formula & symmetry & case & method & remark & result \\
\hline
zincblende zinc selenide & F$\bar{4}$3m & vacancy on Zn's site, N$_{defect}$ = 1e20 cm^-3, charge state -2, free-carrier scattering omitted & HSE06 (partly with r²SCAN force constants) + T-matrix and Boltzmann transport & the same calculation in r2SCAN missed its lab check on dopants that give free carriers; the defect's scattering is probably a little low; a lower structure may have been missed; this charge state may not be the stable one & suppression of the phonon thermal conductivity at 300 K 40 %; added lattice thermal resistivity Δ(1/κ$_{L}$) at 300 K 39 m K/kW \\
a-InGaZnO$_{4}$ (cooling rate 3 K/ps) & - & O atom (bonded to 1 In, 2 Ga and 1 Zn at 1.92 to 2.28 Å), melt-quench model no. 6, without defects & LAK on r²SCAN geometries & such values missed their lab check; a learned potential made the glass & ¹⁷O quadrupole coupling constant (C_Q) 2.63 MHz \\
CaF2 & Fm-3m & La on Ca's site next to a vacancy of Ca, in its lowest form at each charge & DFT (r2SCAN) & the supercell may bias an open shell's anisotropy; not checked against measurements & algebraically smallest eigenvalue of P$_{ij}$, the elastic dipole tensor, in the 0 charge state (positive if the crystal expands) 5.9 eV; P$_{2}$ (q = 0), elastic dipole tensor eigenvalue with P$_{1}$ ≤ P$_{2}$ ≤ P$_{3}$ (positive for expansion) 8.6 eV; highest principal component of the elastic dipole tensor, P$_{max}$ (charge state 0, positive for expansion of the host) 10.4 eV \\
Ca-doped monoclinic ZrO$_{2}$ (P21/c) with 3.12% of cation sites doped, charge-compensating O vacancies on 1.56% of O sites and uncompensated O vacancies on a further 3.12% & - & zero stress, one Zr$_{31}$CaO$_{61}$ special quasirandom structure (SQS) & HSE06 on r²SCAN+rVV10 geometries & not checked against measurements; a structure wasn't relaxed in its final electronic state; sensitive to the k-mesh or electronic state & ΔE vs. Pca2_1 -49.3 meV per formula unit \\
Fe_3 cluster on the clean GaAs(110) surface & - & lowest-lying isomer found, unreacted with the support & r²SCAN+rVV10 & this method missed its lab check; an atom lies within the surface; rests on an intact structure that is metastable against reacting with the surface & cluster binding energy per atom vs. separated adatoms on the surface (positive = bound) 0.41 eV; detachment energy of one atom to an isolated adatom 0.82 eV; ΔE per atom relative to bulk metal 1.68 eV; E$_{b}$/n relative to isolated gas-phase atoms (positive = bound) 3.20 eV \\
gold (Au) & Fm$\bar{3}$m & La on Au's site at the coherent twin boundary on (111), vs. its position in the bulk host & PBEsol on rescaled r²SCAN geometries (VASP) & not checked against measurements & site energy ΔE in a hexagonal (ABA) stacking environment, 0.0 Å from the central plane of the planar defect -0.054 eV; E$_{site}$ at d = 2.4 Å from the fault center (cubic layer) -0.050 eV \\
rutile titanium dioxide & - & Mn-on-Ti substitution (Mn$_\text{Ti}$), charge -2, spin 5/2, about D2h symmetry, nucleus: O with 2 Ti at 1.86 to 1.87 Å and 1 Mn at 2.07 Å, 2.07 Å from the atom with the most spin, mean of 2 alike & hybrid DFT (HSE06) & - & a$_{iso}$(¹⁷O) -7.28 MHz; ¹⁷O anisotropic hfi parameter (A∥ − a)/2 -0.34 MHz; e²qQ/h for ¹⁷O -1.51 MHz; η$_{Q}$ 0.71; N↑ − N↓ in the atom's Voronoi cell 0.024 electrons; PAW-sphere s spin population of the atom 0.003 electrons \\
F diffusion in bulk Rh & - & - & DFT (r2SCAN) & this method missed its lab check & activation energy for diffusion (including any defect formation energy) 2.46 eV \\